{"formula": "CdZr2Mo", "sg": "No. 123", "xc": "revTPSS", "ΔH_f [eV/atom]": -0.1}
{"formula": "CdGa4Bi4Se", "sg": "No. 160", "case": "under 4 GPa", "xc": "HSE06", "theoretical electronic band gap [eV]": 0.0}
{"formula": "As3SeS2Cl3", "sg": "No. 1", "case": "ordered P1 structure with 40% unlike-atom pairs", "xc": "HSE06+D3(BJ)", "remark": "doubtful: it includes the strain energy of another functional's geometry", "ΔH_f [eV/atom]": -0.3}
{"formula": "BeTe", "sg": "No. 216", "case": "uniaxially strained by +2.4% along [110], zero transverse strain", "xc": "LDA", "theoretical smallest direct gap [eV]": 3.420, "expt.": "unstrained BeTe (F-43m): smallest direct gap 4.1 eV (298 K)"}
{"formula": "NiAuIn3", "sg": "No. 10", "xc": "MACE-MPA-0 (machine-learned potential)", "arithmetic mean of the Voigt and Reuss shear moduli [GPa]": 21.17, "E_VRH [GPa]": 57.72, "isotropic Poisson ratio (VRH)": 0.363, "longitudinal wave speed c_L in a polycrystal [km/s]": 3.208, "transverse acoustic velocity v_T in polycrystalline form [km/s]": 1.485, "Debye temperature from elastic constants [K]": 181.2}
{"formula": "La2Ni2Au", "sg": "No. 65", "case": "-2.4% (001) biaxial strain", "xc": "GAM", "theoretical electronic band gap [eV]": 0.0}
{"formula": "ordered Ba0.75Ca0.25Te", "sg": "No. 123", "xc": "PBEsol", "remark": "without LO-TO splitting", "highest Γ-point phonon frequency [cm⁻¹]": 157}
{"formula": "Ag4Sn", "sg": "No. 166", "xc": "HSE06", "cell volume per atom [Å3/atom]": 19}
{"formula": "CeOBiS2", "sg": "No. 129", "xc": "rev-vdW-DF2+SOC", "average DOS within approximately ±0.2 eV of the Fermi level [states/eV per atom]": 1.680, "largest single-site spin moment (m_max) [μB]": 0.535, "maximum magnitude of the site-projected orbital moment [μB]": 0.804}
{"formula": "La4GeAsSe2", "sg": "No. 65", "xc": "SevenNet-0 (machine-learned potential)", "ΔE relative to the P2/m configuration [meV atom⁻¹]": 8.919}
{"formula": "Nb4W5Co", "sg": "No. 123", "xc": "PET-OMat-S (machine-learned potential)", "elastic modulus C44 [GPa]": 53.40, "isotropic Poisson ratio (VRH)": 0.375, "longitudinal wave speed c_L in a polycrystal [km/s]": 4.816, "transverse acoustic velocity v_T in polycrystalline form [km/s]": 2.151, "Debye temperature from elastic constants [K]": 284.1}
{"formula": "CaInI3", "sg": "P21/m", "xc": "HSE06", "remark": "doubtful: it includes the strain energy of another functional's geometry", "ΔH_f [eV/atom]": -1.3}
{"formula": "SrZnGe2O6", "sg": "No. 148", "xc": "PBEsol", "elastic modulus C13 [GPa]": 35.61, "elastic modulus C33 [GPa]": 182.7, "elastic modulus C44 [GPa]": 26.85, "isotropic Poisson ratio (VRH)": 0.293, "longitudinal wave speed c_L in a polycrystal [km/s]": 6.082, "transverse acoustic velocity v_T in polycrystalline form [km/s]": 3.288}
{"formula": "Ti8PdAuZn2", "sg": "No. 139", "xc": "r2SCAN", "average DOS within approximately ±0.4 eV of the Fermi level [states/eV per atom]": 0.655}
{"formula": "CoCrS2Br2", "case": "sheet, -1% uniaxial strain along a shortest lattice vector", "xc": "PBEsol", "valence band maximum below the vacuum level [eV]": 5.6}
{"formula": "FeCo3B4", "sg": "No. 6", "xc": "PET-OMat-S (machine-learned potential)", "cell volume per atom [Å3/atom]": 8}
{"formula": "Mn2Ta5", "sg": "I4/mmm", "xc": "MACE-MPA-0 (machine-learned potential)", "cell volume per atom [Å3/atom]": 16}
{"formula": "LaPtSbO6", "sg": "No. 149", "xc": "SevenNet-l3i5 (machine-learned potential)", "arithmetic mean of the Voigt and Reuss shear moduli [GPa]": 43.71, "E_VRH [GPa]": 118.3, "elastic modulus C11 [GPa]": 210.8, "elastic modulus C12 [GPa]": 126.3, "elastic modulus C13 [GPa]": 100.5, "elastic modulus C33 [GPa]": 160.1}
{"formula": "Co3NiAl4", "sg": "No. 156", "xc": "rVV10", "cell volume per atom [Å3/atom]": 13}
{"formula": "Mn3Si", "sg": "P63/mmc", "case": "spins 120° order", "xc": "LDA", "magnetic moment per atom [Bohr magnetons per atom]": 0.0}
{"formula": "TiAg2Al4", "sg": "R-3m", "xc": "MACE-MPA-0 (machine-learned potential)", "lowest zone-center optical phonon frequency (negative if imaginary) [cm⁻¹]": 67.34}
{"formula": "AuSbO2", "sg": "No. 166", "case": "-3% (0001) biaxial strain", "xc": "AM05", "cell volume per atom [Å3/atom]": 17}
{"formula": "Ti5RuFe4", "sg": "No. 123", "case": "uniaxially strained by +2.4% along [110]", "xc": "r2SCAN", "lattice constant a [angstrom]": 2.991, "cell length c [angstrom]": 14.78, "ρ [g/cc]": 7.086, "avg. NN distance r_NN [angstrom]": 2.544, "distance from ruthenium to the closest atom in its first coordination shell [angstrom]": 2.595, "longest center-to-vertex distance in the Ru coordination polyhedron [angstrom]": 2.654}
{"formula": "VPt2SSe5", "sg": "No. 156", "case": "ferromagnetic (0001) sheets with alternating magnetization", "xc": "rVV10", "average DOS within approximately ±0.4 eV of the Fermi level [states/eV per atom]": 0.427, "largest single-site spin moment (m_max) [μB]": 1.467, "ΔE with respect to the FM-initialized state [meV per V atom]": -0.29}
{"formula": "FePO", "sg": "No. 14", "xc": "PBEsol", "cell volume per atom [Å3/atom]": 10}
{"formula": "SnTiBr6", "sg": "Fm-3m", "xc": "optB86b-vdW", "remark": "doubtful", "average electron effective mass [m_e]": 2.26}
{"formula": "Mg3Y3PtCu2", "sg": "No. 189", "xc": "SevenNet-l3i5 (machine-learned potential)", "arithmetic mean of the Voigt and Reuss shear moduli [GPa]": 17.09, "E_VRH [GPa]": 47.26, "elastic modulus C11 [GPa]": 89.00, "elastic modulus C12 [GPa]": 51.13, "elastic modulus C13 [GPa]": 63.10, "elastic modulus C33 [GPa]": 72.19}
{"formula": "TiAl2", "sg": "No. 59", "case": "+1.5% (001) biaxial strain", "xc": "r2SCAN", "lattice constant a [angstrom]": 3.130, "lattice parameter b [angstrom]": 3.824, "cell length c [angstrom]": 8.388, "ρ [g/cc]": 3.369, "avg. NN distance r_NN [angstrom]": 2.786, "distance from titanium to the closest atom in its first coordination shell [angstrom]": 2.779, "expt.": "unstrained TiAl2 (I41/amd): density 3.512 g/cm³ (X-ray density)"}
{"formula": "CaSn2Se3", "sg": "No. 71", "xc": "SOGGA", "ΔH_f [eV/atom]": -0.9}
{"formula": "Ag2HgSiS4", "sg": "Pmn21", "case": "-4.5% biaxial strain in the (001) plane", "xc": "PBEsol", "optical transition energy (median) [eV]": 4.673, "energy difference ΔE with respect to the unstrained lattice [meV atom⁻¹]": 23.16, "mean biaxial stress (tension positive) [GPa]": -3.430}
{"formula": "Sn3Hg3Se2Te4", "sg": "No. 8", "xc": "r2SCAN+rVV10", "ΔH_f [eV/atom]": -0.2}
{"formula": "MnZn2", "sg": "P4/mmm", "xc": "r2SCAN", "remark": "not the ground state; doubtful", "ΔH_f [eV/atom]": 0.1}